{"compound": "In₂GeS", "space_group": "R3̄m, rhombohedral", "method": "HSE06", "density of electronic states g(E) within roughly 0.2 eV on either side of the Fermi level [states/eV per atom]": 0.346, "average Fermi velocity [10⁵ m/s]": 9.293}
{"compound": "In₂BAlSb₄", "space_group": "Pm, monoclinic", "method": "r²SCAN", "mean distance d_avg of the 4 nearest atoms from the B site [angstrom]": 2.452}
{"compound": "SrRuIrSe₆", "space_group": "P312, trigonal", "method": "GGA-PBEsol", "frequency of the lowest Γ-point optical mode (negative values denote imaginary frequencies) [1/cm]": -58.29}
{"compound": "Ta₅Fe", "space_group": "P4/mmm, tetragonal", "method": "GGA-PBEsol", "average volume per atom [Å³/atom]": 16.4}
{"compound": "trirutile NiTa₂O₆", "method": "GGA-PBEsol", "net magnetization [μB/atom]": 0.22}
{"compound": "Cu₂ZnSnS₄", "space_group": "I4̄, tetragonal", "system": "(001)-plane biaxial strain: +3.6%", "method": "HSE06", "calculated band-gap energy [eV]": 1.32}
{"compound": "Na₂SrBiF", "space_group": "P4/mmm, tetragonal", "method": "MS2", "calculated lowest direct bandgap [eV]": 0.665}
{"compound": "LiTaIrIn", "space_group": "F4̄3m, cubic", "method": "GGA-PBEsol", "calculated band-gap energy [eV]": 0.92}
{"compound": "SrCaMg4P2As2", "space_group": "Cm", "method": "MS1", "formation energy [eV atom⁻¹]": -1.04}
{"compound": "YScGa₂", "space_group": "Amm2, orthorhombic", "method": "LDA", "average volume per atom [Å³/atom]": 20.7}
{"compound": "Sc2Co", "space_group": "I4/mcm", "system": "on the lattice of Nb2Co", "method": "PET-OMat-S (machine-learned potential)", "remark": "without LO-TO splitting", "highest-frequency Γ mode without LO–TO splitting [1/cm]": 277}
{"compound": "AgHg2AlTe4", "space_group": "I-42m", "system": "at 6 GPa", "method": "HSE06", "lattice parameter a [angstrom]": 6.263, "lattice parameter c [angstrom]": 12.09, "density [g/cc]": 7.325, "average nearest-neighbour interatomic distance [angstrom]": 2.620, "shortest Hg nearest-neighbour distance [angstrom]": 2.739, "first-shell Hg bond distance (max.) [angstrom]": 2.739}
{"compound": "Sc₂CuAgSn₂S₆", "space_group": "Cm, monoclinic", "system": "uniaxial [100] strain of -1%", "method": "HSE06", "calculated lowest direct bandgap [eV]": 2.038}
{"compound": "YCuTe2", "space_group": "P-3m1", "method": "B3PW91", "average volume per atom [Å³/atom]": 26.4}
{"compound": "ordered Ge₀.₂₅Si₀.₇₅", "space_group": "R3̄, rhombohedral", "system": "(0001)-plane biaxial strain: -0.5%", "method": "LAK", "density of electronic states g(E) within roughly 0.2 eV on either side of the Fermi level [states/eV per atom]": 0.034}
{"compound": "Sr₂PbO₄", "space_group": "P2₁/m, monoclinic", "method": "MS-B86bl", "remark": "doubtful", "hole effective mass (harmonic mean over directions) [m_0]": 3.367}
{"compound": "ScNbW₄", "space_group": "F4̄3m, cubic", "method": "r²SCAN", "density [g/cc]": 13.57, "average nearest-neighbour interatomic distance [angstrom]": 2.815, "lattice parameter a [angstrom]": 7.533, "mean distance d_avg of the 16 nearest atoms from the Nb site [angstrom]": 3.158}
{"compound": "ordered In₀.₅Ga₀.₂₅Al₀.₂₅Sb", "space_group": "R3m, rhombohedral", "method": "GGA-PBEsol", "average volume per atom [Å³/atom]": 31.7}
{"compound": "MgSc2Rh", "space_group": "P4mm", "system": "at 6 GPa", "method": "HSE06", "density of electronic states g(E) within roughly 0.2 eV on either side of the Fermi level [states/eV per atom]": 0.338, "spin polarisation of the electronic states near the Fermi level [%]": 50.38, "largest on-site spin moment [Bohr magnetons]": 0.593}
{"compound": "SnPbSi", "space_group": "P3̄m1, trigonal", "method": "HSE06", "calculated band-gap energy [eV]": 0.00}
{"compound": "ordered FeSn₀.₅Ge₀.₅", "space_group": "P4/mmm, tetragonal", "method": "r²SCAN", "formation energy [eV atom⁻¹]": 0.56}
{"compound": "L11 CuNi", "space_group": "R3̄m, rhombohedral", "method": "EAM (force field)", "frequency of the lowest Γ-point optical mode (negative values denote imaginary frequencies) [1/cm]": 130.5}
{"compound": "V₂Pt₃Zn", "space_group": "P4/mmm, tetragonal", "method": "GGA-PBEsol", "bulk modulus B_0 [GPa]": 240}
{"compound": "NaLi₂BN₂", "space_group": "I4/mmm, tetragonal", "method": "r²SCAN", "remark": "doubtful", "hole effective mass (harmonic mean over directions) [m_0]": 1.063}